Computed values

1. rhombohedral LuBiO3 in #161, n-type carriers: r²SCAN + spin-orbit coupling S at carrier concentration 1e+18 cm⁻³ and T = 600 K -656 μV K⁻¹, S at carrier concentration 1e+19 cm⁻³ and T = 600 K -459 μV K⁻¹, S at carrier concentration 1e+20 cm⁻³ and T = 600 K -266 μV K⁻¹, S at carrier concentration 1e+21 cm⁻³ and T = 600 K -100 μV K⁻¹
2. monoclinic Sr5CaO6 in #12, holes in the valence band: HSE06 + spin-orbit coupling maximum power factor divided by relaxation time at room temperature 39 ×10¹⁰ W/(m K² s), maximum power factor divided by relaxation time at 600 K 74 ×10¹⁰ W/(m K² s), maximum power factor divided by relaxation time at 900 K 85 ×10¹⁰ W/(m K² s)